DFT results

1. zinc-blende SiGe in F-43m, C on Si's site next to a vacancy of Si, an ordered alloy, charge +1, Cs symmetry: PBEsol at r2SCAN's lattice (remark: the cell may be too small; may depend on the cell's size and k-points) mean distance from C to 4 Ge neighbours (for the defect's C) 2.087 Å